{"compound": "CdO", "space_group": "Fm-3m", "method": "GGA-PBE", "electronic density of states near the Fermi level (within about 0.2 eV) [states/eV per atom]": 0.036}
{"compound": "Nb6AsP5", "space_group": "Imm2", "system": "(010) surface, 5.0 Å film", "method": "GGA-PBE", "electronic density of states near the Fermi level (within about 0.2 eV) [states/eV per atom]": 0.860}